Relaxed structures from a DFT study of Nb on Al's site in InAl3As4 (P-43m)

They can include metastable forms and reference structures, such as a clean host or a free molecule. Learned potentials proposed many of the starting structures, and made any amorphous part.

A periodic cell (Al35As48In12Nb, charge +1, atomic moments summing to 0.7 μB), relaxed in r2SCAN:
96
Lattice="5.7807 11.5614 5.7807 5.7807 5.7807 -11.5614 -5.7807 11.5614 -5.7807" pbc="T T T"
Al 0.001 14.45 -14.449
As 4.261 13.054 -13.054
As 1.502 15.836 -13.06
In 0.019 17.353 -11.555
Al 2.891 14.452 -11.549
Al 2.935 20.213 -11.525
As 4.207 10.058 -10.05
As 1.491 13.082 -10.057
As 4.285 15.841 -10.063
As -1.513 15.853 -10.072
As 4.296 21.625 -10.051
As 1.512 18.854 -10.048
As 7.294 24.634 -10.043
Nb 5.784 8.663 -8.665
Al -2.889 11.567 -8.673
Al 0.001 14.476 -8.678
Al 5.784 14.459 -8.672
Al 2.899 17.334 -8.672
Al 0.002 20.234 -8.666
Al 5.785 20.227 -8.672
Al 2.892 23.109 -8.67
Al 8.668 23.108 -8.67
Al 2.845 11.594 -8.645
As 4.184 7.28 -7.288
As 1.484 10.063 -7.279
As 7.361 10.065 -7.284
As -1.5 13.081 -7.305
As 4.268 13.081 -7.297
As 1.505 15.846 -7.288
As 7.284 15.839 -7.283
As 4.266 18.858 -7.297
As 1.502 21.619 -7.283
As 7.268 21.624 -7.287
As 4.263 24.637 -7.298
Al -2.888 8.672 -5.768
In -0.004 11.585 -5.773
In 5.754 11.573 -5.786
Al 8.671 14.449 -5.789
Al -2.849 14.484 -5.812
Al 2.886 14.458 -5.78
In 5.764 17.344 -5.794
In 0.017 17.368 -5.787
In 11.536 17.354 -5.783
Al 2.892 20.236 -5.78
Al 8.627 20.213 -5.809
In 5.768 23.134 -5.782
Al 2.844 8.696 -5.743
As 1.489 7.278 -4.263
As -1.483 10.047 -4.276
As 4.281 10.055 -4.277
As -4.189 13.06 -4.272
As 1.518 13.069 -4.271
As 7.295 13.052 -4.286
As -1.478 15.846 -4.285
As 4.276 15.834 -4.282
As 10.058 15.834 -4.279
As 7.269 18.846 -4.277
As 1.52 18.857 -4.266
As 4.273 21.624 -4.276
Al 0 2.893 -2.895
Al 2.89 5.785 -2.891
Al 0.002 8.662 -2.874
Al -2.843 11.522 -2.86
Al 2.887 11.552 -2.886
Al 5.77 14.436 -2.903
Al 0.017 14.454 -2.89
Al 2.893 17.334 -2.89
Al 8.621 17.297 -2.916
Al -2.839 17.375 -2.915
Al 0.019 20.249 -2.888
Al 5.768 20.235 -2.89
As 1.5 4.28 -1.504
As 4.271 7.293 -1.513
As 1.508 10.047 -1.5
As -1.489 13.071 -1.505
As 4.266 13.066 -1.516
As 1.509 15.838 -1.501
As 7.259 15.821 -1.504
As -1.486 18.869 -1.508
As 4.259 18.858 -1.511
As 1.515 21.64 -1.484
In 0.023 5.795 0.004
Al 2.903 8.676 0.003
In 0.019 11.564 0.005
In 5.78 11.572 -0.004
Al 2.894 14.45 0
Al 8.664 14.45 -0.005
In 5.765 17.349 -0.008
In 0.012 17.352 0
As 1.515 7.295 1.513
As 4.288 10.061 1.507
As 1.517 13.07 1.512
As 7.288 13.073 1.51
As 4.277 15.836 1.503
Al 2.891 11.551 2.888
As 4.267 13.079 4.266

A periodic cell (Al17As24In6Nb, charge +2), relaxed in HSE06 with forces of up to 0.19 eV/Å left:
48
Lattice="-5.7807 -5.7807 5.7807 -5.7807 5.7807 5.7807 -5.7807 0 -11.5614" pbc="T T T"
As -7.304 1.514 -7.297
Al -8.64 -2.842 -5.814
In -11.531 0.018 -5.802
In -5.712 -0.017 -5.764
Al -8.705 2.939 -5.744
As -10.051 -4.258 -4.254
As -7.277 -1.498 -4.284
As -10.062 1.511 -4.278
Nb -11.567 -2.869 -2.882
Al -8.623 0.049 -2.935
Al -2.891 -0.014 -2.892
Al -11.563 2.897 -2.892
Al -5.776 2.887 -2.876
As -7.268 -4.268 -1.517
As -10.017 -1.506 -1.516
As -4.267 -1.514 -1.508
As -13.065 1.517 -1.505
As -7.273 1.5 -1.499
As -10.049 4.257 -1.511
Al -8.625 -2.937 0.035
In -11.595 0.019 0.017
In -5.771 -0.017 -0.009
In -0.067 -0.016 -0.021
Al -8.658 2.88 0
As -10.051 -4.267 1.52
As -13.058 -1.508 1.514
As -7.283 -1.5 1.502
As -10.037 1.488 1.492
As -4.295 1.511 1.515
As -7.292 4.269 1.506
Al -2.929 -0.03 2.841
Al -5.79 -2.894 2.876
Al -14.418 -0.027 2.94
Al -8.671 -0.017 2.89
Al -11.536 2.886 2.877
Al -5.809 2.883 2.901
As -7.295 -4.266 4.263
As -10.06 -1.501 4.275
As -4.287 -1.513 4.271
As -7.309 1.489 4.29
As -4.29 4.28 4.282
Al -8.721 -2.934 5.747
In -11.57 -0.015 5.783
Al -8.687 2.879 5.785
As -7.326 -1.506 7.298
As -10.074 1.499 7.283
As -7.294 4.261 7.289
Al -8.722 0.047 8.716

A periodic cell (Al17As24In6Nb, charge +1, net moment 1 μB), relaxed in HSE06 with forces of up to 0.15 eV/Å left:
48
Lattice="-5.7807 -5.7807 5.7807 -5.7807 5.7807 5.7807 -5.7807 0 -11.5614" pbc="T T T"
As -7.361 1.498 -7.289
Al -8.63 -2.873 -5.812
In -11.554 -0.017 -5.772
In -5.733 0.007 -5.803
Al -8.709 2.909 -5.754
As -9.987 -4.275 -4.271
As -7.263 -1.491 -4.301
As -10.069 1.5 -4.273
Nb -11.564 -2.885 -2.887
Al -8.618 0.041 -2.926
Al -2.888 -0.017 -2.894
Al -11.559 2.893 -2.895
As -7.259 -4.283 -1.517
As -9.962 -1.507 -1.523
As -4.27 -1.521 -1.513
As -13.052 1.504 -1.518
As -7.259 1.513 -1.515
As -10.04 4.265 -1.521
Al -8.618 -2.92 0.019
In -11.566 -0.016 -0.021
In -5.778 -0.018 -0.013
In -0.039 0.008 0.009
Al -8.66 2.879 -0.01
As -10.036 -4.278 1.499
As -13.046 -1.525 1.492
As -7.278 -1.506 1.511
As -1.513 -1.513 1.511
As -10.045 1.483 1.481
As -4.298 1.497 1.51
As -7.288 4.263 1.503
Al -11.541 -2.898 2.879
Al -5.797 -2.898 2.894
Al -14.405 -0.031 2.903
Al -8.669 -0.01 2.885
Al -2.934 -0.034 2.869
Al -11.544 2.883 2.867
Al -5.799 2.88 2.903
As -7.303 -4.276 4.275
As -10.058 -1.506 4.26
As -4.291 -1.528 4.284
As -7.297 1.484 4.294
As -4.298 4.285 4.291
Al -8.721 -2.919 5.755
In -11.557 -0.018 5.782
Al -8.679 2.881 5.786
As -7.377 -1.505 7.295
As -10.079 1.512 7.288
Al -8.721 0.039 8.699

A periodic cell (Al17As24In6Nb, net moment 2 μB), relaxed in HSE06:
48
Lattice="-5.7807 -5.7807 5.7807 -5.7807 5.7807 5.7807 -5.7807 0 -11.5614" pbc="T T T"
As -10.073 -1.526 -7.266
As -7.36 1.464 -7.25
Al -8.641 -2.895 -5.794
In -5.776 -0.008 -5.784
Al -8.705 2.885 -5.762
As -9.993 -4.312 -4.305
As -7.277 -1.51 -4.269
As -10.073 1.5 -4.263
Nb -11.567 -2.884 -2.885
Al -8.637 0.03 -2.895
Al -2.891 -0.003 -2.891
Al -11.564 2.892 -2.891
As -7.279 -4.283 -1.504
As -9.975 -1.471 -1.476
As -4.273 -1.506 -1.501
As -13.056 1.503 -1.517
As -7.264 1.527 -1.511
As -10.051 4.276 -1.514
Al -8.637 -2.892 0.02
In -11.551 0.001 -0.006
In -5.787 -0.006 -0.003
Al -8.671 2.892 -0.007
As -10.044 -4.282 1.494
As -13.052 -1.523 1.487
As -7.281 -1.5 1.526
As -1.511 -1.502 1.512
As -10.057 1.514 1.505
As -4.285 1.497 1.505
As -7.288 4.277 1.5
Al -11.547 -2.892 2.869
Al -5.799 -2.892 2.911
Al -14.42 -0.024 2.883
Al -8.672 0.011 2.89
Al -2.927 -0.026 2.897
Al -11.557 2.889 2.898
Al -5.789 2.889 2.882
As -7.301 -4.281 4.287
As -10.062 -1.502 4.252
As -7.29 1.516 4.276
As -4.286 4.268 4.269
Al -8.707 -2.892 5.763
In -11.554 -0.006 5.779
In -5.793 0.001 5.782
Al -8.674 2.892 5.79
In -5.785 5.775 5.781
As -7.368 -1.469 7.255
As -10.081 1.526 7.293
Al -8.707 0.029 8.675

A periodic cell (Al17As24In6Nb, charge -1, net moment 3 μB), relaxed in HSE06:
48
Lattice="-5.7807 -5.7807 5.7807 -5.7807 5.7807 5.7807 -5.7807 0 -11.5614" pbc="T T T"
As -7.298 -1.486 -10.036
As -7.421 1.466 -7.252
As -10.078 -1.545 -7.239
Al -8.616 -2.912 -5.78
In -5.798 0.02 -5.821
Al -8.733 2.871 -5.776
In -11.543 -5.755 -5.741
In -11.594 -0.038 -5.736
As -9.937 -4.302 -4.297
As -7.252 -1.504 -4.275
As -10.077 1.49 -4.251
Nb -11.571 -2.905 -2.88
Al -8.626 0.018 -2.89
Al -2.893 0.004 -2.891
Al -11.565 2.887 -2.892
As -7.264 -4.284 -1.509
As -9.925 -1.488 -1.495
As -4.274 -1.499 -1.497
As -13.048 1.492 -1.528
As -7.261 1.546 -1.522
As -10.046 4.29 -1.527
In -11.526 -0.038 -0.051
Al -8.62 -2.881 0.01
In -5.802 0.003 -0.005
Al -8.678 2.903 -0.013
As -10.037 -4.283 1.476
As -13.047 -1.54 1.458
As -7.276 -1.496 1.541
As -10.065 1.51 1.488
As -4.301 1.497 1.509
As -7.288 4.285 1.496
Al -11.541 -2.887 2.848
Al -5.806 -2.891 2.932
Al -14.393 -0.026 2.858
Al -8.671 0.03 2.889
Al -2.956 -0.028 2.921
Al -11.547 2.89 2.892
Al -5.799 2.89 2.889
As -10.064 -1.497 4.238
As -7.31 -4.284 4.303
As -7.281 1.51 4.292
As -4.312 4.277 4.274
Al -8.723 -2.881 5.773
In -11.54 0.001 5.78
Al -8.666 2.902 5.797
As -7.413 -1.485 7.271
As -10.084 1.542 7.301
Al -8.716 0.018 8.67

A periodic cell (Al17As24In6Nb, charge -2, net moment 4 μB), relaxed in HSE06:
48
Lattice="-5.7807 -5.7807 5.7807 -5.7807 5.7807 5.7807 -5.7807 0 -11.5614" pbc="T T T"
As -7.287 -1.479 -10.032
As -10.06 -1.542 -7.255
As -7.432 1.475 -7.216
Al -8.608 -2.923 -5.799
In -5.798 0.045 -5.821
Al -8.734 2.861 -5.755
In -11.536 -5.738 -5.744
As -9.935 -4.279 -4.329
As -7.256 -1.511 -4.281
As -10.089 1.472 -4.25
Nb -11.573 -2.94 -2.87
Al -5.78 -2.891 -2.886
Al -8.656 -0.015 -2.882
Al -2.894 -0.003 -2.888
Al -11.564 2.869 -2.889
As -7.274 -4.277 -1.495
As -9.941 -1.519 -1.466
As -4.283 -1.497 -1.493
As -13.038 1.471 -1.533
As -7.28 1.538 -1.527
As -10.057 4.299 -1.529
Al -8.634 -2.877 0.03
In -11.518 -0.049 -0.039
In -5.81 0.011 -0.001
Al -8.686 2.911 -0.02
As -10.041 -4.283 1.498
As -13.063 -1.528 1.473
As -10.064 1.524 1.495
As -4.294 1.508 1.497
As -7.286 4.288 1.491
As -7.268 -1.491 1.558
Al -11.56 -2.882 2.848
Al -5.788 -2.887 2.93
Al -14.418 0.007 2.856
Al -8.668 0.042 2.893
Al -2.941 -0.004 2.921
Al -5.79 2.899 2.887
As -10.075 -1.491 4.223
As -7.304 -4.284 4.286
As -7.277 1.528 4.289
As -4.301 4.271 4.279
Al -8.713 -2.875 5.752
In -5.814 -0.054 5.81
In -11.536 0.009 5.777
Al -8.659 2.917 5.799
As -7.389 -1.518 7.238
As -10.064 1.536 7.302
Al -8.685 -0.017 8.653

A periodic cell (Al17As24In6Nb, charge -4), relaxed in HSE06 with forces of up to 0.11 eV/Å left:
48
Lattice="-5.7807 -5.7807 5.7807 -5.7807 5.7807 5.7807 -5.7807 0 -11.5614" pbc="T T T"
As -7.291 -1.455 -10.032
Al -8.611 0.101 -8.578
As -7.154 1.673 -7.347
As -10.05 -1.435 -7.226
In -5.854 0.046 -5.81
Al -8.633 2.859 -5.807
In -11.475 -5.68 -5.658
Al -8.713 -2.906 -5.719
As -10.132 1.555 -4.366
As -7.223 -1.562 -4.315
As -4.314 1.437 -4.188
As -10.076 -4.123 -4.095
As -12.949 -1.56 -4.105
Al -9.251 -0.555 -3.407
Al -11.554 2.922 -2.879
Al -2.879 -0.001 -2.826
Al -5.76 2.896 -2.783
Nb -10.92 -2.266 -2.248
As -7.336 1.493 -1.601
As -13.173 1.625 -1.569
As -4.326 -1.473 -1.46
As -15.812 -1.434 -1.473
As -10.059 4.302 -1.463
As -9.381 -0.901 -0.94
Al -9.155 -3.336 -0.458
In -11.977 -0.36 -0.375
In -5.926 0.04 0.041
Al -8.683 2.803 -0.015
As -10.215 1.371 1.348
As -7.362 -1.625 1.467
As -4.282 1.516 1.528
As -7.312 4.264 1.525
As -13.126 -1.586 1.605
Al -8.682 0.012 2.765
Al -11.505 2.832 2.849
Al -5.791 -2.785 2.92
Al -14.482 0.005 2.864
Al -5.76 2.936 2.928
As -12.99 1.415 4.232
As -7.353 1.553 4.225
As -7.244 -4.254 4.325
As -9.955 -1.485 4.303
In -11.54 -0.042 5.794
In -5.934 0.003 5.788
Al -8.698 2.928 5.792
Al -8.586 -2.836 5.885
As -10.096 1.54 7.299
Al -8.644 0.017 8.607

A periodic cell (Al17As24In6Nb, charge -3, net moment 3 μB), relaxed in HSE06:
48
Lattice="-5.7807 -5.7807 5.7807 -5.7807 5.7807 5.7807 -5.7807 0 -11.5614" pbc="T T T"
As -7.285 -1.469 -10.036
Al -8.702 -0.006 -8.61
As -7.364 1.516 -7.281
As -10.074 -1.503 -7.201
In -5.829 0.015 -5.825
In -11.508 -5.74 -5.729
Al -8.66 -2.879 -5.697
Al -8.699 2.853 -5.735
As -10.039 -4.232 -4.217
As -7.24 -1.488 -4.232
As -10.107 1.468 -4.233
Al -14.446 0.048 -2.89
Al -2.891 0.02 -2.885
Al -8.581 0.056 -2.863
Al -11.56 2.912 -2.861
Nb -11.471 -2.64 -2.66
As -7.227 -4.263 -1.504
As -15.828 -1.486 -1.488
As -4.279 -1.481 -1.494
As -13.108 1.618 -1.504
As -7.234 1.607 -1.492
As -10.035 4.305 -1.494
As -9.685 -1.302 -1.258
In -12.187 -0.706 -0.709
In -5.823 0.007 0.006
Al -8.539 -2.889 0.064
Al -8.75 2.848 0.063
As -10.239 1.366 1.326
As -10.045 -4.272 1.478
As -4.295 1.503 1.514
As -7.299 4.278 1.511
As -13.114 -1.538 1.587
As -7.249 -1.47 1.615
Al -8.742 0.128 2.813
Al -11.465 2.848 2.834
Al -11.518 -2.842 2.873
Al -14.437 0.04 2.891
Al -5.776 2.921 2.912
Al -5.769 -2.868 2.96
As -10.02 -1.463 4.234
As -7.288 -4.277 4.306
As -7.306 1.543 4.275
Al -8.702 -2.865 5.772
In -11.548 -0.014 5.773
In -5.872 -0.024 5.831
Al -8.674 2.925 5.803
As -7.398 -1.515 7.292
As -10.097 1.543 7.291

A periodic cell (Al17As24In6Nb, charge +2), relaxed in DD-RSH-CAM with forces of up to 0.19 eV/Å left:
48
Lattice="-5.7807 -5.7807 5.7807 -5.7807 5.7807 5.7807 -5.7807 0 -11.5614" pbc="T T T"
As -7.307 1.517 -7.3
Al -8.64 -2.842 -5.815
In -11.533 0.015 -5.799
In -5.715 -0.014 -5.767
Al -8.705 2.94 -5.744
As -10.048 -4.255 -4.251
As -7.278 -1.498 -4.283
As -10.062 1.512 -4.278
Nb -11.568 -2.868 -2.882
Al -8.623 0.05 -2.936
Al -2.891 -0.014 -2.892
Al -11.563 2.897 -2.892
Al -5.776 2.887 -2.876
As -7.269 -4.266 -1.519
As -10.014 -1.51 -1.52
As -4.266 -1.515 -1.509
As -13.066 1.517 -1.505
As -7.273 1.5 -1.499
As -10.049 4.256 -1.511
Al -8.625 -2.937 0.036
In -11.594 0.017 0.014
In -5.77 -0.016 -0.008
In -0.064 -0.013 -0.019
Al -8.658 2.88 0
As -10.051 -4.267 1.52
As -13.058 -1.508 1.515
As -7.284 -1.5 1.503
As -10.036 1.487 1.492
As -4.293 1.512 1.516
As -7.293 4.268 1.507
Al -2.928 -0.031 2.841
Al -5.79 -2.893 2.876
Al -14.418 -0.028 2.941
Al -8.671 -0.018 2.89
Al -11.536 2.886 2.876
Al -5.81 2.883 2.902
As -7.295 -4.266 4.262
As -10.059 -1.501 4.274
As -4.287 -1.513 4.27
As -7.309 1.489 4.29
As -4.289 4.279 4.282
Al -8.72 -2.935 5.746
In -11.57 -0.015 5.783
Al -8.687 2.879 5.785
As -7.33 -1.509 7.301
As -10.073 1.5 7.283
As -7.293 4.261 7.289
Al -8.722 0.048 8.717

A periodic cell (Al17As24In6Nb, charge +1, net moment 1 μB), relaxed in DD-RSH-CAM with forces of up to 0.15 eV/Å left:
48
Lattice="-5.7807 -5.7807 5.7807 -5.7807 5.7807 5.7807 -5.7807 0 -11.5614" pbc="T T T"
As -7.365 1.502 -7.293
Al -8.63 -2.872 -5.813
In -11.555 -0.021 -5.769
In -5.735 0.011 -5.806
Al -8.71 2.91 -5.753
As -9.983 -4.271 -4.267
As -7.264 -1.49 -4.302
As -10.069 1.501 -4.273
Nb -11.564 -2.885 -2.887
Al -8.617 0.042 -2.926
Al -2.888 -0.017 -2.894
Al -11.559 2.893 -2.895
As -7.26 -4.282 -1.518
As -9.958 -1.511 -1.527
As -4.268 -1.522 -1.514
As -13.052 1.505 -1.518
As -7.26 1.514 -1.515
As -10.04 4.264 -1.521
Al -8.618 -2.92 0.02
In -11.565 -0.018 -0.024
In -5.778 -0.018 -0.013
In -0.037 0.011 0.012
Al -8.66 2.879 -0.01
As -10.036 -4.278 1.499
As -13.046 -1.526 1.493
As -7.278 -1.506 1.512
As -1.513 -1.513 1.511
As -10.045 1.483 1.481
As -4.297 1.498 1.511
As -7.288 4.262 1.504
Al -11.541 -2.898 2.879
Al -5.798 -2.898 2.894
Al -14.405 -0.032 2.903
Al -8.669 -0.01 2.885
Al -2.935 -0.035 2.868
Al -11.543 2.883 2.866
Al -5.8 2.88 2.904
As -7.303 -4.276 4.275
As -10.057 -1.507 4.258
As -4.291 -1.529 4.283
As -7.297 1.483 4.294
As -4.298 4.284 4.291
Al -8.721 -2.92 5.754
In -11.557 -0.018 5.782
Al -8.679 2.88 5.786
As -7.381 -1.509 7.299
As -10.079 1.513 7.289
Al -8.722 0.039 8.7

A periodic cell (Al17As24In6Nb, net moment 2 μB), relaxed in DD-RSH-CAM:
48
Lattice="-5.7807 -5.7807 5.7807 -5.7807 5.7807 5.7807 -5.7807 0 -11.5614" pbc="T T T"
As -10.073 -1.528 -7.266
As -7.363 1.464 -7.251
Al -8.639 -2.895 -5.795
In -5.776 -0.007 -5.785
Al -8.707 2.885 -5.762
As -9.989 -4.311 -4.304
As -7.277 -1.509 -4.269
As -10.072 1.501 -4.262
Nb -11.567 -2.884 -2.885
Al -8.636 0.03 -2.895
Al -2.892 -0.003 -2.89
Al -11.564 2.893 -2.891
As -7.28 -4.282 -1.504
As -9.972 -1.472 -1.476
As -4.272 -1.507 -1.502
As -13.057 1.503 -1.518
As -7.265 1.528 -1.511
As -10.05 4.275 -1.515
Al -8.636 -2.892 0.021
In -11.552 0 -0.007
In -5.787 -0.006 -0.004
Al -8.671 2.892 -0.007
As -10.043 -4.281 1.494
As -13.052 -1.524 1.487
As -7.281 -1.5 1.528
As -1.512 -1.502 1.513
As -10.057 1.515 1.505
As -4.284 1.498 1.505
As -7.289 4.277 1.5
Al -11.547 -2.892 2.868
Al -5.8 -2.892 2.912
Al -14.418 -0.025 2.884
Al -8.672 0.012 2.89
Al -2.928 -0.027 2.897
Al -11.557 2.889 2.898
Al -5.789 2.889 2.882
As -7.303 -4.28 4.287
As -10.061 -1.503 4.25
As -7.29 1.516 4.276
As -4.286 4.268 4.269
Al -8.709 -2.892 5.762
In -11.553 -0.006 5.779
In -5.793 0 5.783
Al -8.674 2.892 5.79
In -5.785 5.776 5.782
As -7.372 -1.47 7.256
As -10.081 1.527 7.293
Al -8.709 0.029 8.676

A periodic cell (Al17As24In6Nb, charge -1, net moment 3 μB), relaxed in DD-RSH-CAM:
48
Lattice="-5.7807 -5.7807 5.7807 -5.7807 5.7807 5.7807 -5.7807 0 -11.5614" pbc="T T T"
As -7.299 -1.486 -10.035
As -7.424 1.467 -7.253
As -10.077 -1.548 -7.238
Al -8.613 -2.912 -5.781
In -5.797 0.022 -5.823
Al -8.735 2.87 -5.776
In -11.544 -5.753 -5.739
In -11.593 -0.039 -5.734
As -9.934 -4.301 -4.295
As -7.252 -1.503 -4.275
As -10.077 1.49 -4.249
Nb -11.571 -2.906 -2.879
Al -8.624 0.019 -2.89
Al -2.893 0.003 -2.891
Al -11.565 2.887 -2.892
As -7.264 -4.283 -1.509
As -9.923 -1.489 -1.496
As -4.273 -1.501 -1.498
As -13.049 1.492 -1.53
As -7.261 1.548 -1.521
As -10.045 4.29 -1.528
In -11.527 -0.039 -0.052
Al -8.618 -2.881 0.011
In -5.802 0.002 -0.006
Al -8.678 2.903 -0.013
As -10.036 -4.282 1.476
As -13.048 -1.542 1.457
As -7.276 -1.496 1.543
As -10.065 1.509 1.487
As -4.301 1.498 1.509
As -7.289 4.285 1.497
Al -11.541 -2.887 2.848
Al -5.806 -2.891 2.933
Al -14.391 -0.027 2.858
Al -8.671 0.031 2.889
Al -2.958 -0.029 2.921
Al -11.548 2.89 2.891
Al -5.799 2.89 2.889
As -10.064 -1.497 4.236
As -7.311 -4.284 4.303
As -7.28 1.509 4.294
As -4.313 4.277 4.274
Al -8.724 -2.881 5.772
In -11.54 0.001 5.78
Al -8.666 2.902 5.796
As -7.415 -1.486 7.272
As -10.084 1.544 7.301
Al -8.718 0.019 8.67

A periodic cell (Al17As24In6Nb, charge -2, net moment 4 μB), relaxed in DD-RSH-CAM:
48
Lattice="-5.7807 -5.7807 5.7807 -5.7807 5.7807 5.7807 -5.7807 0 -11.5614" pbc="T T T"
As -7.286 -1.479 -10.03
As -10.059 -1.544 -7.254
As -7.439 1.476 -7.219
Al -8.604 -2.923 -5.801
In -5.795 0.048 -5.823
Al -8.738 2.861 -5.753
In -11.54 -5.736 -5.742
As -9.929 -4.278 -4.327
As -7.255 -1.507 -4.284
As -10.089 1.47 -4.248
Nb -11.573 -2.947 -2.868
Al -5.781 -2.891 -2.888
Al -8.652 -0.013 -2.882
Al -2.894 -0.005 -2.888
Al -11.563 2.867 -2.889
As -7.274 -4.277 -1.495
As -9.942 -1.519 -1.471
As -4.282 -1.499 -1.495
As -13.038 1.469 -1.535
As -7.28 1.54 -1.526
As -10.057 4.298 -1.531
Al -8.634 -2.878 0.029
In -11.518 -0.046 -0.039
In -5.81 0.009 -0.003
Al -8.687 2.912 -0.02
As -10.041 -4.281 1.5
As -13.064 -1.529 1.471
As -10.063 1.523 1.495
As -4.295 1.508 1.497
As -7.287 4.287 1.493
As -7.27 -1.491 1.558
Al -11.56 -2.881 2.849
Al -5.788 -2.886 2.929
Al -14.415 0.005 2.858
Al -8.668 0.041 2.894
Al -2.945 -0.007 2.918
Al -5.79 2.899 2.888
As -10.073 -1.492 4.223
As -7.305 -4.282 4.285
As -7.277 1.528 4.291
As -4.302 4.273 4.282
Al -8.713 -2.875 5.752
In -5.813 -0.052 5.81
In -11.536 0.007 5.778
Al -8.658 2.919 5.799
As -7.387 -1.519 7.243
As -10.063 1.537 7.301
Al -8.688 -0.016 8.654

A periodic cell (Al17As24In6Nb, charge -4), relaxed in DD-RSH-CAM with forces of up to 0.11 eV/Å left:
48
Lattice="-5.7807 -5.7807 5.7807 -5.7807 5.7807 5.7807 -5.7807 0 -11.5614" pbc="T T T"
As -7.291 -1.454 -10.031
Al -8.61 0.103 -8.577
As -7.151 1.682 -7.355
As -10.048 -1.436 -7.227
In -5.855 0.051 -5.813
Al -8.632 2.858 -5.809
In -11.472 -5.677 -5.654
Al -8.713 -2.908 -5.718
As -10.13 1.555 -4.366
As -7.221 -1.563 -4.316
As -4.313 1.438 -4.186
As -10.08 -4.113 -4.086
As -12.943 -1.566 -4.096
Al -9.249 -0.557 -3.409
Al -11.552 2.923 -2.88
Al -2.878 -0.002 -2.825
Al -5.759 2.896 -2.782
Nb -10.92 -2.267 -2.248
As -7.342 1.49 -1.608
As -13.172 1.626 -1.571
As -4.326 -1.474 -1.461
As -15.811 -1.433 -1.473
As -10.058 4.304 -1.463
As -9.381 -0.902 -0.94
Al -9.153 -3.337 -0.456
In -11.974 -0.353 -0.368
In -5.93 0.039 0.039
Al -8.685 2.801 -0.016
As -10.219 1.368 1.345
As -7.368 -1.629 1.463
As -4.282 1.514 1.526
As -7.314 4.261 1.525
As -13.127 -1.588 1.607
Al -8.684 0.011 2.764
Al -11.505 2.831 2.849
Al -5.792 -2.784 2.919
Al -14.483 0.006 2.861
Al -5.759 2.936 2.928
As -12.991 1.414 4.23
As -7.353 1.552 4.224
As -7.244 -4.255 4.327
As -9.952 -1.486 4.303
In -11.541 -0.044 5.794
In -5.936 0 5.791
Al -8.697 2.928 5.792
Al -8.583 -2.836 5.888
As -10.098 1.542 7.299
Al -8.643 0.016 8.605

A periodic cell (Al17As24In6Nb, charge -3, net moment 3 μB), relaxed in DD-RSH-CAM:
48
Lattice="-5.7807 -5.7807 5.7807 -5.7807 5.7807 5.7807 -5.7807 0 -11.5614" pbc="T T T"
As -7.288 -1.469 -10.035
Al -8.703 -0.006 -8.609
As -7.363 1.521 -7.284
As -10.074 -1.504 -7.201
In -5.83 0.016 -5.828
In -11.511 -5.74 -5.73
Al -8.657 -2.875 -5.696
Al -8.699 2.854 -5.734
As -10.036 -4.234 -4.22
As -7.238 -1.486 -4.229
As -10.107 1.468 -4.233
Al -2.891 0.019 -2.886
Al -14.443 0.051 -2.89
Al -8.581 0.058 -2.862
Al -11.558 2.915 -2.862
Nb -11.462 -2.644 -2.664
As -7.226 -4.26 -1.504
As -15.825 -1.484 -1.488
As -4.279 -1.483 -1.497
As -13.106 1.623 -1.503
As -7.234 1.61 -1.492
As -10.033 4.304 -1.494
As -9.684 -1.301 -1.255
In -12.184 -0.696 -0.7
In -5.825 0.006 0.005
Al -8.537 -2.89 0.068
Al -8.754 2.845 0.064
As -10.251 1.356 1.314
As -10.046 -4.274 1.477
As -4.296 1.503 1.514
As -7.301 4.276 1.51
As -13.114 -1.538 1.592
As -7.251 -1.469 1.618
Al -8.746 0.132 2.809
Al -11.463 2.844 2.83
Al -11.515 -2.842 2.874
Al -14.436 0.041 2.894
Al -5.776 2.922 2.914
Al -5.769 -2.868 2.961
As -10.017 -1.462 4.232
As -7.29 -4.278 4.305
As -7.307 1.541 4.274
Al -8.704 -2.866 5.771
In -11.548 -0.015 5.772
In -5.874 -0.027 5.833
Al -8.675 2.925 5.801
As -7.399 -1.521 7.298
As -10.097 1.543 7.291
